First-principles data

Crystal & Space group & Case & Theory & Remark & Result \\
\hline
InGaNAs & R3m, No. 160 & neutral nitrogen vacancy, relative to the pure elements, supercell of 28 atoms & PET-MAD-S 1.6 (machine-learned potential) & - & formation energy 1.44 eV \\
(100) MnP-type CrP surface & - & slab thickness = 8.0 Å & PBE & doubtful & surface energy 2.47 J/m2 \\